Relaxed structures from a DFT study of Zn on Al's site near the interface of amorphous Al2O3 on amorphous InGaZn4O7

They can include metastable forms and reference structures, such as a clean host or a free molecule. Learned potentials proposed many of the starting structures, and made any amorphous part.

A periodic cell (Al51Ga11In11O155Zn45, charge -1), relaxed in r2SCAN:
273
Lattice="11 0 0 0 11 0 0 0 25.5228" pbc="T T T"
Al 3.607 1.348 0.023
Zn 3.559 4.405 0.038
O 5.564 4.017 0.138
Zn 0.538 1.327 0.215
Al 10.632 4.596 0.343
Zn 2.276 6.921 0.304
Zn 5.085 8.615 0.364
Ga 6.617 0.457 0.516
In 7.361 5.719 0.528
O 8.617 7.527 0.496
Zn 10.547 7.9 0.525
O 6.827 9.676 0.713
O 3.171 8.789 0.782
Zn 8.586 2.321 1.368
O 2.942 5.585 1.445
O 5.967 7.115 1.436
O 3.964 1.878 1.68
O 10.393 1.591 1.831
O 7.76 4.07 2.032
O 6.868 1.406 2.098
O 10.752 4.532 2.158
O 0.793 7.594 2.175
In 7.674 8.425 2.191
In 5.686 3.206 2.277
Zn 4.398 6.518 2.409
Zn 1.319 5.725 2.615
Zn 2.317 8.892 2.615
Zn 10.749 10.925 2.827
O 9.5 9.457 2.92
O 1.675 10.691 2.93
Ga 3.036 0.948 3.022
Zn 0.329 2.771 3.158
O 4.811 4.853 3.31
O 8.491 6.861 3.378
In 8.991 4.766 3.64
Zn 10.448 7.795 3.636
O 3.734 7.911 3.631
O 6.907 9.634 3.688
Zn 6.297 0.635 3.834
O 2.156 2.433 3.774
O 4.38 10.995 3.825
O 5.49 2.513 4.373
Zn 5.211 8.967 4.433
O 1.949 5.438 4.463
Ga 8.637 10.071 4.578
O 10.23 3.317 4.717
In 3.418 3.815 4.688
O 10.301 0.176 4.82
Zn 5.698 5.704 4.825
O 0.872 8.349 4.94
Zn 2.557 7.297 5.108
O 7.528 4.951 5.187
O 10.03 6.192 5.202
O 7.682 0.496 5.346
Ga 8.124 6.938 5.325
Zn 0.904 10.255 5.447
O 6.298 7.374 5.478
Zn 4.287 0.524 5.7
O 8.926 8.628 5.696
In 0.421 4.765 5.816
Zn 9.47 1.606 5.919
O 4.644 4.639 6.114
O 2.444 0.21 6.213
In 6.487 3.233 6.166
O 5.089 9.772 6.212
O 1.902 3.542 6.677
In 10.657 7.829 6.712
O 3.303 7.73 6.84
Zn 6.665 10.835 6.898
O 5.4 1.481 7.018
Zn 1.585 1.631 7.095
O 8.243 2.479 7.156
Zn 5.416 8.145 7.198
Zn 2.869 9.585 7.416
O 0.7 6.1 7.507
O 0.738 9.468 7.454
O 10.752 1.492 7.612
O 8.957 7.022 7.86
Zn 4.752 5.137 7.989
O 6.333 4.085 8.179
Zn 2.412 6.808 8.256
O 6.803 9.686 8.436
Ga 2.027 3.866 8.537
O 5.683 6.788 8.516
Zn 4.282 1.199 8.574
Zn 9.762 2.894 8.554
Zn 0.076 10.836 8.648
Zn 7.42 5.704 8.742
Zn 7.045 2.396 8.793
O 2.62 2.143 8.918
O 3.882 10.319 8.921
Zn 10.301 5.776 8.993
O 3.196 5.127 9.152
In 8.376 8.562 9.174
O 8.842 4.504 9.336
O 0.455 3.987 9.45
O 9.561 10.175 9.734
O 5.733 1.427 9.921
O 2.438 7.737 9.89
O 8.606 2.074 10.075
Zn 5.744 10.257 10.071
O 1.208 10.984 10.254
O 7.572 7.115 10.445
O 10.526 7.131 10.359
Zn 5.583 7.295 10.389
In 2.894 9.637 10.69
Ga 8.605 0.414 10.846
In 2.164 1.723 10.989
Ga 8.448 3.712 11.091
Ga 1.168 7.281 11.111
Zn 3.517 5.119 11.224
O 4.818 8.865 11.241
O 6.627 3.92 11.339
Ga 5.445 2.483 11.388
Zn 0.444 4.426 11.392
Zn 10.83 10.003 11.424
O 7.21 10.409 11.363
O 3.746 3.202 11.561
Zn 9.024 6.973 11.744
O 3.522 0.343 11.809
O 9.633 4.937 11.852
O 4.975 6.165 11.937
O 1.762 5.769 12.076
O 1.253 8.85 12.07
O 9.832 0.457 12.198
O 0.76 2.688 12.189
O 9.429 8.679 12.664
Zn 6.5 5.32 12.759
O 8.458 2.644 12.872
Zn 4.756 7.863 12.97
Zn 7.761 9.595 13.021
O 5.657 1.631 13.124
Ga 10.197 2.022 13.15
Al 4.149 0.541 13.415
O 8.021 6.249 13.603
Zn 0.038 8.595 13.696
Zn 9.678 5.295 13.796
O 3.035 7.535 13.879
Zn 4.314 3.276 14.011
Al 2.029 6.073 14.03
Ga 7.123 2.436 14.107
O 6.36 8.336 14.094
Zn 1.594 2.675 14.155
O 2.724 4.421 14.234
O 0.237 6.673 14.222
O 3.217 1.659 14.3
O 6.188 4.085 14.315
O 4.244 9.985 14.322
O 0.21 1.261 14.436
O 10.505 3.728 14.399
O 7.218 10.654 14.597
O 1.256 9.635 14.839
Al 2.875 8.926 14.938
Al 7.581 7.321 14.965
Al 5.804 9.769 15.246
Al 0.37 10.998 15.559
O 7.8 1.9 15.758
O 9.064 7.809 15.834
O 9.712 10.416 15.94
Al 8.134 0.193 15.972
Al 5.891 4.78 16.037
O 4.339 5.69 15.987
O 1.83 6.017 15.988
O 4.588 3.246 16.131
Al 10.748 3.763 16.116
Al 2.971 4.416 16.135
Al 0.186 6.713 16.051
O 6.811 6.381 16.214
O 1.484 3.247 16.253
O 5.321 0.162 16.541
O 10.108 5.414 16.591
O 3.19 8.42 16.587
O 6.399 8.912 16.686
O 7.391 4.158 16.962
Al 9.73 8.964 16.96
O 0.892 0.521 17.074
Al 4.823 1.785 17.086
O 0.336 8.199 17.059
O 9.839 2.85 17.248
Al 3.486 6.488 17.377
Al 1.601 1.99 17.531
Al 7.942 2.531 17.528
Al 8.534 5.376 17.53
O 7.73 0.038 17.716
Al 6.398 7.463 17.78
Al 1.925 8.66 17.832
O 3.274 1.534 17.922
O 3.057 4.715 17.915
Al 6.074 10.264 17.974
O 6.146 2.345 18.186
O 5.005 6.542 18.402
O 7.76 6.606 18.558
O 2.406 7.188 18.61
O 9.454 9.425 18.651
O 2.234 10.04 18.84
O 1.075 2.934 18.92
O 5.922 8.824 19.041
O 8.751 1.906 19.108
Al 10.174 3.067 19.106
O 9.143 4.571 19.081
Al 8.92 0.138 19.256
O 5.09 0.158 19.32
Al 3.328 0.362 19.258
Al 2.486 4.184 19.471
Al 5.717 3.086 19.711
O 6.423 4.687 20.042
O 1.099 5.286 20.048
Al 9.987 8.486 20.036
O 3.912 3.084 20.084
Al 8.162 5.622 20.143
Al 5.155 5.926 20.052
O 0.716 8.415 20.101
O 10.656 0.263 20.236
Al 1.988 6.956 20.317
O 9.341 6.968 20.448
Al 1.16 10.151 20.409
Al 4.984 8.649 20.535
O 3.529 5.559 20.604
O 7.728 10.758 20.552
O 2.416 0.443 20.784
Al 6.098 0.335 20.895
O 10.507 3.031 20.939
O 3.259 8.327 20.964
O 5.88 2.067 21.145
O 5.793 7.166 21.142
Al 0.544 4.364 21.416
O 9.527 9.165 21.608
O 5.214 9.99 21.629
Al 10.694 1.421 21.668
Al 4.216 2.61 21.825
O 2.154 3.755 22.04
O 8.348 5.553 22.011
O 1.778 6.625 22.121
Al 8.985 7.329 22.165
O 0.916 10.076 22.336
Al 8.361 10.389 22.251
O 9.161 1.133 22.458
Al 3.245 5.326 22.482
Al 2.308 0.323 22.581
Al 2.952 8.063 22.739
O 3.914 1.153 22.775
O 4.671 4.069 22.775
O 7.558 8.053 22.853
O 6.789 0.287 22.958
O 1.019 1.62 22.95
O 10.765 4.797 22.966
Al 5.924 7.305 23.041
O 4.168 6.791 23.111
Al 8.934 4.563 23.309
O 10.377 7.484 23.295
O 7.519 3.362 23.365
Al 10.626 9.306 23.391
Al 5.026 10.517 23.385
Al 7.852 1.625 23.515
O 3.178 9.863 23.477
Al 0.775 6.358 23.652
Al 1.618 3.268 23.783
Al 6.015 4.237 23.901
O 9.073 10.032 23.879
O 5.526 8.837 24.035
O 2.257 5.091 24.083
O 6.521 5.907 24.079
O 1.911 7.853 24.202
Zn 7.806 8.825 24.66
O 3.021 2.755 24.758
Al 2.113 9.56 25.022
O 5.032 0.422 25.064
O 0.394 3.175 25.147
O 9.03 4.707 25.095
O 0.306 9.499 25.129
O 7.963 1.451 25.253
O 0.339 6.141 25.435
O 2.162 0.325 25.502

A periodic cell (Al51Ga11In11O155Zn45, charge -1), relaxed in r2SCAN:
273
Lattice="11 0 0 0 11 0 0 0 25.5228" pbc="T T T"
Al 3.568 1.31 0.093
Zn 3.548 4.32 0.061
Zn 2.383 6.825 0.116
O 2.117 0.291 0.176
O 5.537 3.945 0.155
Zn 0.552 1.381 0.288
Al 10.636 4.626 0.346
Zn 5.084 8.581 0.256
Ga 6.614 0.428 0.482
O 8.666 7.507 0.543
In 7.373 5.7 0.554
Zn 10.601 7.876 0.592
O 6.803 9.614 0.555
O 3.16 8.727 0.733
Zn 8.572 2.297 1.391
O 2.944 5.585 1.416
O 5.949 7.117 1.38
O 3.947 1.864 1.728
O 10.376 1.591 1.879
O 7.748 4.046 2.044
O 6.847 1.356 2.078
O 10.746 4.559 2.163
O 0.762 7.601 2.225
In 7.641 8.425 2.167
In 5.677 3.181 2.282
Zn 4.392 6.514 2.389
Zn 1.336 5.748 2.588
Zn 2.312 8.863 2.577
Zn 10.739 10.916 2.843
O 9.475 9.453 2.906
O 1.661 10.641 3.036
Ga 3.009 0.926 3.064
Zn 0.316 2.794 3.173
O 4.799 4.848 3.296
O 8.424 6.849 3.364
In 8.98 4.77 3.644
O 3.728 7.904 3.614
O 6.881 9.639 3.642
Zn 10.418 7.789 3.666
Zn 6.273 0.638 3.841
O 2.134 2.423 3.794
O 4.367 10.987 3.852
O 5.502 2.513 4.367
O 1.945 5.44 4.449
Zn 5.199 8.961 4.426
Ga 8.617 10.07 4.561
O 10.216 3.325 4.728
In 3.402 3.817 4.686
O 10.283 0.163 4.828
Zn 5.684 5.69 4.813
O 0.855 8.34 4.966
Zn 2.546 7.304 5.096
O 7.517 4.95 5.195
O 10.014 6.201 5.17
O 7.666 0.487 5.332
Ga 8.089 6.937 5.309
Zn 0.926 10.255 5.395
O 6.265 7.367 5.461
Zn 4.279 0.489 5.736
O 8.9 8.621 5.673
In 0.413 4.783 5.804
Zn 9.462 1.596 5.92
O 4.636 4.628 6.111
O 2.43 0.202 6.227
In 6.479 3.228 6.167
O 5.127 9.764 6.205
O 1.889 3.55 6.669
In 10.633 7.845 6.715
O 3.286 7.744 6.833
Zn 6.677 10.834 6.907
O 5.397 1.478 7.021
Zn 1.573 1.639 7.085
O 8.229 2.463 7.155
Zn 5.375 8.135 7.187
O 0.683 6.108 7.494
O 0.713 9.473 7.471
Zn 2.793 9.577 7.458
O 10.743 1.501 7.61
O 8.947 7.032 7.858
Zn 4.747 5.132 7.987
O 6.328 4.084 8.18
Zn 2.401 6.8 8.243
Zn 9.749 2.898 8.548
Ga 2.02 3.866 8.53
O 5.673 6.792 8.507
O 6.816 9.717 8.461
Zn 4.274 1.193 8.575
Zn 7.412 5.708 8.739
Zn 0.063 10.853 8.652
Zn 7.034 2.39 8.794
O 2.615 2.146 8.909
O 3.869 10.315 8.915
Zn 10.293 5.777 8.985
O 3.188 5.13 9.144
In 8.374 8.568 9.179
O 8.835 4.507 9.328
O 0.448 3.995 9.442
O 9.557 10.181 9.744
O 5.723 1.427 9.925
O 2.434 7.746 9.87
O 8.6 2.077 10.074
Zn 5.747 10.266 10.084
O 10.52 7.133 10.348
O 1.209 10.993 10.252
O 7.565 7.114 10.44
Zn 5.576 7.3 10.381
In 2.895 9.64 10.694
Ga 8.601 0.421 10.854
In 2.168 1.728 10.986
Ga 8.445 3.714 11.087
Ga 1.165 7.285 11.091
Zn 3.517 5.12 11.223
O 4.818 8.869 11.241
O 6.625 3.923 11.338
Ga 5.445 2.485 11.393
Zn 0.441 4.431 11.384
Zn 10.833 10.014 11.421
O 7.203 10.429 11.385
O 3.745 3.204 11.551
Zn 9.02 6.973 11.737
O 3.523 0.347 11.815
O 9.629 4.941 11.844
O 4.976 6.17 11.932
O 1.761 5.777 12.063
O 1.253 8.851 12.054
O 9.835 0.463 12.2
O 0.763 2.696 12.184
O 9.426 8.68 12.653
Zn 6.502 5.328 12.756
O 8.46 2.647 12.871
Zn 4.764 7.866 12.972
Zn 7.77 9.603 13.028
O 5.659 1.641 13.134
Ga 10.201 2.03 13.15
Al 4.15 0.544 13.422
O 8.026 6.258 13.603
Zn 0.036 8.588 13.677
Zn 9.679 5.297 13.79
O 3.039 7.54 13.872
Zn 4.33 3.276 14.02
Al 2.029 6.082 14.015
Ga 7.133 2.444 14.117
Zn 1.603 2.686 14.141
O 6.365 8.336 14.104
O 2.745 4.438 14.217
O 0.236 6.675 14.209
O 3.221 1.666 14.304
O 6.204 4.098 14.315
O 4.246 9.986 14.325
O 0.221 1.261 14.426
O 10.508 3.731 14.389
O 7.233 10.65 14.607
O 1.252 9.615 14.82
Al 2.876 8.922 14.941
Al 7.599 7.33 14.968
Al 5.81 9.772 15.246
Al 0.373 10.983 15.531
O 7.811 1.905 15.767
O 9.084 7.826 15.835
Al 8.138 0.198 15.987
Al 5.904 4.792 16.038
O 4.361 5.721 15.983
O 1.828 6.023 15.971
Al 0.186 6.725 16.042
O 9.72 10.425 15.953
O 4.608 3.264 16.127
Al 10.756 3.781 16.107
Al 2.982 4.445 16.11
O 1.495 3.256 16.222
O 6.856 6.386 16.234
O 5.344 0.176 16.52
O 10.103 5.427 16.576
O 3.188 8.424 16.594
O 6.378 8.908 16.697
O 0.94 0.471 17.04
O 7.399 4.168 16.957
Al 9.751 8.973 16.974
Al 4.847 1.797 17.081
O 0.352 8.192 17.081
O 9.863 2.858 17.238
Al 3.514 6.499 17.399
Al 1.609 1.965 17.464
Al 7.974 2.561 17.535
Al 8.522 5.409 17.514
O 7.734 0.019 17.729
Al 6.409 7.472 17.801
O 3.28 1.536 17.881
O 3.073 4.734 17.881
Al 1.939 8.662 17.856
Al 6.064 10.264 17.961
O 6.168 2.36 18.188
O 5.036 6.527 18.415
O 7.779 6.634 18.58
O 2.487 7.234 18.672
O 9.475 9.419 18.668
O 1.095 2.877 18.867
O 2.236 10.037 18.878
O 8.783 1.921 19.104
Al 10.216 3.098 19.109
O 9.134 4.572 19.055
O 5.894 8.837 19.061
Al 3.302 0.395 19.244
Al 8.932 0.15 19.258
O 5.069 0.186 19.262
Al 2.454 4.131 19.382
Al 5.717 3.105 19.706
O 1.121 5.239 19.898
O 3.904 3.102 20.028
Al 9.997 8.452 20.043
O 6.434 4.696 20.057
Al 8.177 5.607 20.149
Al 5.161 5.929 20.074
O 10.631 0.29 20.242
O 0.729 8.409 20.155
Al 2.028 6.918 20.372
Al 1.135 10.169 20.428
O 9.373 6.927 20.481
O 7.71 10.8 20.544
O 3.541 5.575 20.627
Al 4.973 8.66 20.567
Al 6.07 0.371 20.799
O 2.386 0.493 20.773
O 10.592 3.121 20.929
O 5.846 2.075 21.13
O 5.82 7.182 21.161
O 3.285 8.28 21.157
Al 0.636 4.532 21.441
O 9.435 9.14 21.582
O 5.17 10.075 21.587
Al 10.684 1.501 21.651
Al 4.128 2.65 21.791
O 8.316 5.562 22.042
O 1.568 6.234 22.036
O 2.221 3.672 22.051
Al 8.943 7.341 22.182
Al 8.374 10.457 22.229
O 0.862 10.142 22.31
O 9.138 1.191 22.427
Al 3.219 5.262 22.487
Al 2.254 0.382 22.567
O 3.896 1.188 22.743
O 4.679 4.031 22.784
O 6.789 0.274 23.019
O 0.973 1.64 22.984
O 10.742 4.716 23.027
Al 5.934 7.19 23.038
O 7.524 8.017 23
Al 3.396 8.236 22.982
O 4.184 6.624 23.13
Al 8.928 4.554 23.325
O 10.369 7.492 23.276
Al 4.971 10.67 23.329
O 7.516 3.354 23.399
Al 10.66 9.303 23.366
Al 7.853 1.628 23.536
Al 0.754 6.355 23.623
O 3.09 10.042 23.554
Al 1.579 3.259 23.796
O 5.125 8.751 23.807
O 9.13 10.079 23.84
Al 5.994 4.188 23.927
O 1.995 7.844 24.048
O 2.262 5.046 24.121
O 6.516 5.853 24.129
Zn 8.026 8.802 24.699
O 2.961 2.681 24.788
Al 2.084 9.578 25.046
O 5 0.414 25.074
O 9.029 4.73 25.117
O 0.315 9.423 25.107
O 0.384 3.185 25.197
O 7.984 1.425 25.267
O 0.373 6.164 25.42

A periodic cell (Al51Ga11In11O155Zn45, net moment 1 μB), relaxed in r2SCAN:
273
Lattice="11 0 0 0 11 0 0 0 25.5228" pbc="T T T"
O 2.177 0.314 0.048
Al 3.62 1.343 0.047
O 5.581 4.014 0.146
Zn 3.579 4.386 0.052
Zn 0.555 1.342 0.19
Zn 2.333 6.877 0.249
Al 10.641 4.606 0.354
Zn 5.095 8.629 0.392
Ga 6.642 0.461 0.525
In 7.375 5.73 0.531
O 8.628 7.535 0.52
Zn 10.566 7.903 0.534
O 3.177 8.773 0.793
O 6.845 9.68 0.754
Zn 8.604 2.348 1.367
O 2.964 5.582 1.456
O 5.987 7.125 1.455
O 3.978 1.887 1.701
O 10.415 1.608 1.821
O 6.893 1.418 2.103
O 7.777 4.093 2.05
O 10.757 4.546 2.172
O 0.784 7.605 2.196
In 7.69 8.418 2.231
In 5.713 3.216 2.275
Zn 4.419 6.513 2.416
Zn 1.327 5.743 2.606
Zn 2.326 8.871 2.613
Zn 10.743 10.937 2.767
O 9.522 9.463 2.931
Ga 3.046 0.955 3.035
O 1.677 10.672 3.043
Zn 0.32 2.791 3.169
O 4.858 4.863 3.335
O 8.478 6.902 3.476
O 3.776 7.917 3.639
In 8.979 4.82 3.672
Zn 10.441 7.776 3.656
O 6.943 9.683 3.726
Zn 6.31 0.639 3.827
O 2.158 2.439 3.784
O 4.393 10.998 3.83
O 5.525 2.494 4.364
Zn 5.257 8.95 4.447
O 1.972 5.453 4.462
Ga 8.693 10.086 4.588
O 10.22 3.331 4.736
In 3.428 3.836 4.668
O 10.329 0.22 4.792
Zn 5.752 5.733 4.846
O 0.923 8.37 4.926
Zn 2.601 7.302 5.107
O 10.083 6.22 5.207
Zn 1.018 10.303 5.234
O 7.556 4.951 5.26
O 7.732 0.52 5.379
Ga 8.178 6.946 5.561
O 6.334 7.391 5.551
Zn 4.296 0.517 5.706
O 8.991 8.689 5.743
In 0.441 4.771 5.811
Zn 9.48 1.602 5.921
In 6.484 3.226 6.146
O 4.665 4.627 6.104
O 2.453 0.208 6.205
O 5.118 9.78 6.202
O 1.904 3.539 6.674
In 10.737 7.868 6.689
O 3.326 7.743 6.851
Zn 6.677 10.826 6.9
O 5.417 1.469 7.026
Zn 1.571 1.623 7.067
O 8.232 2.457 7.165
Zn 5.411 8.176 7.243
Zn 2.802 9.584 7.446
O 0.695 6.117 7.513
O 0.77 9.464 7.499
O 10.732 1.49 7.585
O 8.825 6.957 7.677
Zn 4.745 5.108 7.976
O 6.339 4.062 8.169
Zn 2.435 6.788 8.249
O 6.767 9.611 8.409
Ga 2.037 3.833 8.537
O 5.652 6.752 8.511
Zn 4.275 1.173 8.574
Zn 9.784 2.879 8.581
Zn 0.063 10.835 8.64
Zn 7.412 5.679 8.719
Zn 7.034 2.373 8.792
O 2.603 2.103 8.897
O 3.885 10.291 8.921
Zn 10.311 5.732 8.958
O 3.196 5.104 9.139
In 8.397 8.512 9.1
O 8.846 4.491 9.315
O 0.453 3.968 9.434
O 9.52 10.163 9.685
O 5.73 1.417 9.912
O 2.425 7.717 9.88
O 8.596 2.063 10.062
Zn 5.729 10.219 10.069
O 1.189 10.97 10.248
O 10.476 7.155 10.259
O 7.575 7.09 10.383
Zn 5.58 7.261 10.387
In 2.877 9.609 10.694
Ga 8.579 0.394 10.824
In 2.16 1.699 10.988
Ga 8.438 3.702 11.092
Ga 1.116 7.268 11.061
Zn 3.496 5.111 11.232
O 4.81 8.832 11.23
O 6.616 3.915 11.319
Ga 5.431 2.477 11.381
Zn 0.437 4.401 11.39
Zn 10.801 9.99 11.406
O 7.182 10.4 11.353
O 3.727 3.187 11.512
Zn 8.999 6.966 11.718
O 3.521 0.316 11.797
O 9.626 4.946 11.823
O 4.969 6.148 11.932
O 1.728 5.769 12.042
O 1.217 8.824 12.037
O 9.803 0.442 12.175
O 0.742 2.665 12.169
O 9.415 8.67 12.627
Zn 6.489 5.301 12.763
O 8.452 2.646 12.858
Zn 4.753 7.847 12.975
Zn 7.749 9.588 13.014
O 5.648 1.629 13.113
Ga 10.185 2.002 13.136
Al 4.143 0.529 13.406
O 8.015 6.245 13.584
Zn 0.021 8.585 13.68
Zn 9.672 5.286 13.781
O 3.021 7.529 13.861
Zn 4.311 3.262 14.04
Al 2.01 6.07 14.02
Ga 7.119 2.426 14.103
Zn 1.579 2.672 14.149
O 6.359 8.33 14.088
O 2.719 4.42 14.211
O 0.218 6.668 14.201
O 3.202 1.653 14.272
O 6.186 4.076 14.315
O 4.24 9.976 14.318
O 0.201 1.243 14.415
O 10.501 3.718 14.384
O 7.213 10.652 14.588
O 1.246 9.621 14.82
Al 2.866 8.915 14.931
Al 7.582 7.312 14.958
Al 5.8 9.765 15.245
Al 0.365 10.986 15.546
O 7.8 1.896 15.75
O 9.074 7.801 15.819
O 9.707 10.409 15.936
Al 8.13 0.188 15.967
Al 5.888 4.778 16.041
O 4.333 5.688 15.982
O 1.808 6.008 15.963
Al 0.165 6.714 16.035
O 4.581 3.242 16.129
Al 10.741 3.758 16.107
Al 2.953 4.427 16.125
O 1.48 3.243 16.241
O 6.807 6.378 16.206
O 5.319 0.158 16.54
O 10.099 5.406 16.58
O 3.186 8.41 16.579
O 6.409 8.911 16.684
O 7.387 4.153 16.967
Al 9.727 8.958 16.959
O 0.899 0.515 17.055
Al 4.823 1.783 17.089
O 0.333 8.193 17.055
O 9.836 2.848 17.245
Al 3.498 6.489 17.383
Al 1.601 1.985 17.521
Al 7.941 2.522 17.527
Al 8.54 5.362 17.535
O 7.73 0.044 17.715
Al 6.407 7.459 17.777
Al 1.922 8.655 17.828
O 3.273 1.534 17.924
O 3.049 4.72 17.907
Al 6.076 10.26 17.973
O 6.144 2.342 18.189
O 5.015 6.536 18.403
O 7.769 6.601 18.552
O 2.414 7.188 18.611
O 9.454 9.425 18.651
O 2.229 10.037 18.836
O 1.076 2.931 18.912
O 5.928 8.819 19.042
O 8.757 1.905 19.112
Al 10.179 3.063 19.107
O 9.154 4.569 19.088
O 5.088 0.149 19.322
Al 8.922 0.138 19.257
Al 3.326 0.357 19.253
Al 2.486 4.179 19.46
Al 5.721 3.091 19.713
O 6.431 4.69 20.05
Al 9.99 8.491 20.04
O 3.915 3.095 20.086
O 1.111 5.28 20.055
Al 8.168 5.622 20.145
Al 5.164 5.93 20.058
O 0.718 8.409 20.106
O 10.662 0.255 20.244
Al 1.996 6.954 20.318
Al 1.168 10.144 20.409
O 9.335 6.977 20.452
Al 4.99 8.656 20.539
O 3.538 5.571 20.613
O 7.731 10.761 20.557
O 2.422 0.439 20.785
Al 6.098 0.337 20.889
O 10.52 3.023 20.946
O 3.262 8.339 20.966
O 5.882 2.067 21.146
O 5.8 7.172 21.153
Al 0.556 4.358 21.422
O 9.535 9.168 21.62
O 5.229 9.99 21.643
Al 10.707 1.413 21.674
Al 4.221 2.617 21.829
O 8.356 5.557 22.021
O 2.165 3.756 22.059
O 1.784 6.627 22.128
Al 8.992 7.329 22.17
O 0.934 10.065 22.342
Al 8.363 10.393 22.254
O 9.18 1.121 22.478
Al 3.256 5.336 22.489
Al 2.323 0.32 22.579
Al 2.946 8.077 22.737
O 3.925 1.157 22.78
O 4.679 4.076 22.784
O 7.564 8.058 22.864
O 6.8 0.292 22.974
O 1.031 1.61 22.969
O 10.777 4.801 22.97
Al 5.925 7.31 23.049
O 4.169 6.815 23.125
Al 8.948 4.566 23.314
O 10.378 7.485 23.306
O 7.533 3.365 23.372
Al 10.633 9.303 23.392
Al 5.041 10.531 23.395
Al 7.866 1.629 23.524
O 3.194 9.87 23.498
Al 0.774 6.361 23.652
Al 1.633 3.272 23.791
Al 6.028 4.24 23.904
O 9.066 10.015 23.891
O 2.281 5.101 24.1
O 6.521 5.914 24.09
O 5.559 8.848 24.064
O 1.907 7.866 24.203
Zn 7.788 8.822 24.676
O 3.025 2.743 24.776
Al 2.12 9.56 25.037
O 5.049 0.425 25.082
O 0.403 3.189 25.149
O 9.041 4.714 25.102
O 0.309 9.514 25.133
O 7.989 1.452 25.261
O 0.356 6.146 25.443
